{"compound": "amorphous phase of InGaZnO4 (270 K/ps quench)", "system": "Zn atom (bonded to 4 O; 3.81 Å from the defect) at interstitial H (charge -1; as H on metal; nearest metals Zn at 1.7 Å, In at 1.8 Å, Zn at 2.9 Å, Ga at 3.2 Å and In at 3.4 Å)", "method": "LAK on r2SCAN geometries", "remark": "such values missed their lab check; a learned potential made the glass; usually not the lowest form at this charge; includes a lasting rearrangement of the glass", "⁶⁷Zn quadrupolar coupling constant C_Q [MHz]": -18.9}